Calculated properties

Formula	Space group	Functional	Site-projected magnetic moment of Sc [Bohr magnetons]
ScZr4Co5	P4/mmm, no. 123	r2SCAN meta-GGA	-0.29